Computed values

| crystal | symmetry | method | result |
|---|---|---|---|
| BiSY | P4/nmm | r²SCAN+rVV10 | ε″ (interband, 3 eV) 3.2; ε″ (interband, 5 eV) 7.1 |
| Ag6BaGe2 | P4/mmm | r2SCAN | orbital-resolved DOS at EF for Ba 5d (eV⁻¹ per Ba atom) 0.36; orbital-resolved DOS at EF for Ag 4d (eV⁻¹ per Ag atom) 0.051; orbital-resolved DOS at EF for Ge 4s (eV⁻¹ per Ge atom) 0.064; orbital-resolved DOS at EF for Ge 4p (eV⁻¹ per Ge atom) 0.47 |
| Nd7VO4Se8 | Pbam | r2SCAN | mean combined spin moment of each V atom and the polarization it induces 2 Bohr magnetons |
| BiSb7Te12 | C2/m | r²SCAN+rVV10 | DOS effective mass m*_DOS (holes) 0.12 m0; valence-band effective DOS at 300 K 1e+18 cm⁻³; VB1–VB2 splitting 0.47 eV |